Calculated properties

compound; symmetry; system; method; remark; result
bare Ru(0001); -; reaction Mo(NtBu)2(NMe2)2 → Mo(NtBu)(NMe2)2* + NtBu* (Mo(NtBu)2(NMe2)2 = bis(tert-butylimido)bis(dimethylamido)molybdenum), 1.57 nm² cell; r2SCAN+rVV10; "this method missed its lab check on barriers; other bonds change too"; "barrier height measured from the adsorbed state 0.44 eV; transition-state energy relative to the separated reactants -3.76 eV; highest energy barrier from a minimum lying on the path itself 0.55 eV"
monoclinic ordered Ga0.125Al0.875N; No. 8; Zn substituting for Al (Zn_Al), alloy with ordered site occupancy, 2a crystallographic site with 4 adjacent nitrogen atoms, 1.90 Å away on average; DD-RSH-CAM; "a lower state may be missing; this method missed its lab check on levels"; spectral width of the emission at T = 300 K (e⁻ capture, initial q = 0) 0.61 eV
OsSi; Pm-3m; off-center C on Si's site; PBEsol + defect scattering theory; "not checked against measurements; spin-orbit coupling would change it"; specific residual resistivity (dilute limit) 8.51 μΩ cm per at.%
cubic Ir; No. 225; under equibiaxial tensile strain in the (100) plane, relaxed along the normal; r2SCAN; -; lowest vibrational frequency of a small supercell biaxially strained by 6% (rigid translations removed, imaginary shown as negative) 0.27 THz
rhombohedral GaInZnO4; No. 160; P substituting for Ga (P_Ga); r2SCAN; -; QTAIM charge of the P atom with the defect in the +2 charge state 3.77 e
splitting of CHNH2* into co-products NH2* and CH* on the (0001) face of cobalt; -; -; rev-vdW-DF2; this method missed its lab check; forward barrier Ea,fwd, referenced to the adsorbed reactant 0.77 eV
model structure 2 for the SiO2-on-Si(001) system; -; "O atom (bonded to 2 Si at 1.59 to 1.84 Å with an angle of 90°; 0.0 Å from the defect's centre; 2.6 Å into the amorphous SiO2 from the interface) at an O dangling bond (backed by one Si) (charge -1; 2.6 Å into the amorphous SiO2 from the interface) in a stack"; HSE06 ΔSCF; "atoms' shifts narrowly missed their lab check; one small model of the interface"; ΔEB(O 1s) relative to the same atom in the defect-free system -3.08 eV
the aqueous reaction CH3C(O)OOH + Ge(OH)(GeH3)(SiH3)2 → CH3COOH + Ge(OH)(GeH3)(SiH3)(OSiH3); -; undissociated molecules at 1 mol/L in pure water, no explicit solvent; ωB97M-V/C-PCM//B3LYP-D4; checked against only a few measurements; ΔrG(25 °C) -443.1 kJ/mol
polar orthorhombic (Pca21) HfO2 with Dy on 6.25% of the cation sites and compensating vacancies on 1.56% of the O sites; -; fully relaxed, one Hf30Dy2O63 SQS, uniform shift-across (SA) switching path through Pbcm, O passing through the cation planes; HSE06 on r2SCAN+rVV10 geometries; 4f levels left out; computed E_gap (at the transition state) 4.81 eV
monoclinic ZrO2; P21/c; N on O's site next to Si on Zr's site, charge -1, on the O site with 4 Zr at 2.15 to 2.27 Å, atom: Si with 3 O at 1.66 to 1.69 Å and 1 N at 1.75 Å, part of the defect; r2SCAN; -; QTAIM atomic charge of Si in the ground state 3.09 e
reaction Ta(N(CH3)2)3N* + H* → Ta(N(CH3)2)2N* + HN(CH3)2* on N-terminated ε-TaN(10-11); -; -; harmonic transition-state theory on optB88-vdW//rev-vdW-DF2; "the same calculation in rev-vdW-DF2 missed its lab check on barriers; a lower path, on which other bonds change too, may exist"; "base-10 logarithm of the per-site forward rate constant in s⁻¹ at 200 °C and unit coverages -10.7; base-10 logarithm of the per-site forward rate constant in s⁻¹ at 300 °C and unit coverages -6.5; base-10 logarithm of the per-site forward rate constant in s⁻¹ at 400 °C and unit coverages -3.5; base-10 logarithm of the per-site reverse rate constant in s⁻¹ at 300 °C and unit coverages -6.2"
monoclinic HfO2; P21/c; Ir on Hf's site, net spin 1 μB at charge -2 and 0 μB at charge -3; HSE06; "one charge is never the lowest (negative U); the host also self-traps holes; such energies were too low in their lab check"; "photon energy of vertical emission on hole capture at charge -3, if radiative 3.19 eV; vertical optical ionization energy, hole to the valence band, initial charge state -2 5.13 eV"
a-SiO2 with an OH site density of 4.1 sites/nm²; -; "reaction [CHO2]* + Ru(tmm)(CO)3 → [CHO2]Ru(tmm)(CO)2* + CO (Ru(tmm)(CO)3 = tricarbonyl(trimethylenemethane)ruthenium) at a full inhibitor layer of HCOOH (bound by HCOOH + OH* → CHO2* + H2O; 4.1 per nm²), surface cell area 1.45 nm²"; HSE06-D3(BJ)//r2SCAN+rVV10; "not checked against measurements; an unconfirmed saddle; one patch of a glass that a learned potential made; the slab has a lower form"; "transition-state energy relative to the separated reactants 1.44 eV; barrier height measured from the adsorbed state 2.03 eV"
AlN; -; Na substituting for Al (Na_Al), q = -2, defect density 1×10²⁰ cm⁻³, without phonon-carrier scattering, orientational average; r2SCAN + T-matrix and Boltzmann transport; "this method missed its lab check on dopants that give free carriers; the defect's scattering is probably a little low"; "lattice thermal conductivity at 300 K with a boundary scattering length of 20 nm 28.0 W m-1 K-1; lattice thermal conductivity at 300 K with a boundary scattering length of 100 nm 58.3 W m-1 K-1; lattice thermal conductivity at 300 K with a boundary scattering length of 1000 nm 105 W m-1 K-1"
pristine anatase TiO2(101); -; ordered monolayer of the thiol C11H24S (R-SH → RS* + H*, R = undecyl, H* on a surface anion), packing density 2.58 molecules/nm², 1 per supercell; optB88-vdW on rev-vdW-DF2 geometries; "this kind of calculation missed its lab check; such changes were mostly too negative; protons moved, so the layer isn't quite the equation's product"; vacuum level shift ΔE_vac on coating, excluding band bending -1.32 eV
SiFI3(ads) → SiFI2(ads) + I(ads) on Si-terminated NiSi2(111); -; -; rev-vdW-DF2; the saddle is mainly another motion than the bond's breaking; "silicon-iodine distance in the activated complex (bond being broken) 2.49 angstrom; TS imaginary mode frequency with a frozen slab (absolute value) 92 cm⁻¹; q_Bader(ads) at the TS -0.10 e; ZPE correction to the forward barrier -0.02 eV"